r2SCAN+rVV10 predicts that CoCuC8N12 in Cmmm (remark: not the ground state) has a mean atomic volume of 14.4 Å³ per atom.
HISS predicts that the (11-20) surface of Mg2CdHgTe4 in P3m1 (4.6 Å film) (remark: doubtful: it includes the strain energy of another functional's geometry) has a surface energy of 0.23 J/m2.